{"compound": "missing O atom with S added, near the boundary of amorphous SiO2 on amorphous InGaZnO4", "system": "3.3 Å deep in a-InGaZnO4, measured from interface 1", "method": "DFT-HSE06", "remark": "one site in one model; includes a wider rearrangement of the stack; not checked against measurements", "energy released on binding a free S atom, with the defect in charge state +1 both before and after [eV]": 1.84, "energy released on binding a free S atom, with the defect in charge state 0 both before and after [eV]": 3.34}
{"compound": "V_O–S complex near the o-Hf0.5Zr0.5O2(100)/a-SiO2 interface", "system": "0.3 Å beyond interface 1, inside orthorhombic Hf0.5Zr0.5O2", "method": "DFT-r2SCAN", "remark": "one site in one model; not checked against measurements", "energy released on binding a free S atom, with the defect in charge state +2 both before and after [eV]": 1.37, "energy released on binding a free S atom, with the defect in charge state +1 both before and after [eV]": 3.05, "energy released on binding a free S atom, with the defect in charge state 0 both before and after [eV]": 3.89, "energy released on binding a free S atom, with the defect in charge state -1 both before and after [eV]": 3.50, "binding energy (positive if bound) relative to a free S atom (Fermi level at the VBM of orthorhombic Hf0.5Zr0.5O2) [eV]": 1.37, "binding energy (positive if bound) relative to a free S atom (Fermi level at mid-gap of orthorhombic Hf0.5Zr0.5O2) [eV]": 2.26}